Task: estimate the r²SCAN result for Ta2O5 [C2/m, #12] (at 600 K).
Answer: cubic anharmonic force as a percentage of the harmonic force at classical thermal displacements 19, Γ_4ph as a percentage of Γ_total for heat-carrying phonons 18 and off-diagonal contribution to lattice thermal conductivity in percent 13

Task: estimate the r²SCAN result for Ba3LaRhO6 [R-3c, #167] (at 600 K).
Answer: cubic anharmonic force as a percentage of the harmonic force at classical thermal displacements 23, Γ_4ph as a percentage of Γ_total for heat-carrying phonons 8 and off-diagonal contribution to lattice thermal conductivity in percent 20

Task: estimate the r²SCAN result for Cu2MnCr3Se8 [R-3m, #166] (at 600 K).
Answer: cubic anharmonic force as a percentage of the harmonic force at classical thermal displacements 27, Γ_4ph as a percentage of Γ_total for heat-carrying phonons 12 and off-diagonal contribution to lattice thermal conductivity in percent 5

Task: estimate the r²SCAN result for GdTa7O19 [P-6c2, #188] (at 300 K).
Answer: cubic anharmonic force as a percentage of the harmonic force at classical thermal displacements 12, Γ_4ph as a percentage of Γ_total for heat-carrying phonons 16 and off-diagonal contribution to lattice thermal conductivity in percent 31